| compound | space group | theory | remark | result |
|---|---|---|---|---|
| Sn2SSe | I41/amd | PET-MAD-S 1.6 (machine-learned potential) | - | volume 26.1 Å³/atom |
| SnHf3Zn4O12 | P-1 | r2SCAN+D3(BJ) | doubtful: it includes the strain energy of another functional's geometry | formation energy -2.57 eV/atom |
| ZnHfN2 | I41/amd | MS0 | - | volume 11.3 Å³/atom |
| AuBa2P | R-3m | MACE-MPA-0 (machine-learned potential) | - | elastic Debye temperature 127.8 K |